{"compound": "δ-AuSn", "system": "under an applied pressure of 6 GPa", "method": "PBEsol+D3(BJ)", "DOS within ~0.2 eV of EF [states/eV per atom]": 0.310, "average band velocity magnitude at EF [10⁵ m/s]": 11.60}
{"compound": "HfC2", "space_group": "P6/mmm", "system": "fixed HfB2 cell", "method": "MS2", "DOS within ~0.2 eV of EF [states/eV per atom]": 0.297, "average band velocity magnitude at EF [10⁵ m/s]": 8.384}
{"compound": "beta-Sn", "system": "under an applied pressure of 8 GPa", "method": "PBE", "DOS within ~0.2 eV of EF [states/eV per atom]": 0.428, "average band velocity magnitude at EF [10⁵ m/s]": 13.53, "free-carrier plasma energy averaged over all directions [eV]": 9.540, "in-plane Drude plasma frequency [eV]": 9.767, "unscreened plasma frequency along c [eV]": 9.069, "directionally averaged resistivity–mean free path product [10⁻¹⁶ Ω m²]": 7.936}
{"compound": "MoIr3", "space_group": "P-6m2", "method": "LDA (VWN)", "DOS within ~0.2 eV of EF [states/eV per atom]": 0.847, "average band velocity magnitude at EF [10⁵ m/s]": 4.737}